Crystal & Case & Method & Remark & Result \\
\hline
amorphous InGaZnO$_{4}$ cooled from the melt at 270 K/ps & O atom (bonded to 2 In and 2 Zn; 3.28 Å from the defect) at interstitial H (charge +1; as a hydroxyl; nearest metals Ga at 2.4 Å, Zn at 2.5 Å, Zn at 2.6 Å, In at 2.9 Å and Zn at 2.9 Å) & DFT (r2SCAN) & not checked against measurements; a learned potential made the glass; includes a lasting rearrangement of the glass; without the cell's charged background, about 0.2 eV higher per unit of positive charge; with the core hole its sign may differ & O 1s binding energy shift in the initial-state approximation, relative to the O mean in the pristine film 0.43 eV; initial-state O 1s core-level shift (CLS) from the same atom's binding energy in the pristine structure 0.21 eV \\
gas-phase fragmentation of the rearranged WOS$_{2}$⁺ cation to S⁺ and neutral WOS & - & ωB97M-V//ωB97X-D3(BJ) & not checked against measurements; a ground state's spin is unsure; spin-contaminated & energy of dissociation at 0 K 5.78 eV \\